Calculated properties

Q: What does RS-DDH give for triclinic MgIn2SeSTe2 in P1, no. 1?
A: The calculated minimum direct band gap is 2.033 eV.